Computed values

* zircon-type ZrSiO₄, lanthanum dopant on a zirconium site: DFT-r2SCAN Bader charge on La for defect charge state q = -1 2.22 e